1. In6S7 [No. 11], wavelength: 2000: HSE06 with independent particles optical absorption coefficient at 2000 nm (HSE06 bands) 0 per μm, electronic contribution to the relative permittivity from HSE06 bands at the independent-particle level 8.09